## Ba₂Cu₂Cd₂O₅ [C2/m]
PBEsol results
formation energy: -1.43 eV/atom

## C₁₂H₁₈Cd₂Cl₄N₆Te₂ [P1̄]
HSE06+D3(BJ) results
formation energy: -0.21 eV/atom

## In₃Ga₃N₂As₄ [P3m1]
PET-MAD-S 1.6 (machine-learned potential) results
formation energy: -0.22 eV/atom

## LaTiO3 [P63/mmc]
PBEsol results
formation energy: -3.18 eV/atom

## In₃Se₄ [R3̄m]
optB88-vdW results
remark: doubtful: it includes the strain energy of another functional's geometry
formation energy: -0.54 eV/atom

## Sc₄Sb₂AsP [P3̄m1]
r2SCAN+SOC results
formation energy: -1.39 eV/atom

## WTiSiC3 [P3m1]
PBEsol results
formation energy: 0.14 eV/atom

## Mg₂PbS₃ [P3̄m1]
r²SCAN results
formation energy: -1.29 eV/atom

## Sr₈AuN₄ [R3̄m]
optPBE-vdW results
remark: doubtful: it includes the strain energy of another functional's geometry
formation energy: -0.73 eV/atom

## LaLuP₂ [R3̄m]
HSE06 results
remark: doubtful: it includes the strain energy of another functional's geometry
formation energy: -1.75 eV/atom

## Sr₂RhCoSi₂ [P4̄m2]
TM results
remark: doubtful: it includes the strain energy of another functional's geometry
formation energy: -0.61 eV/atom

## Pd₄SnSb [P4mm]
SevenNet-l3i5 (machine-learned potential) results
formation energy: -0.49 eV/atom